Formula	Space group	Functional	Calculated energy gap [eV]
LuPdP	Amm2	HSE	0.00
Cd5PbS4Se2	P3m1, #156	HSE	1.84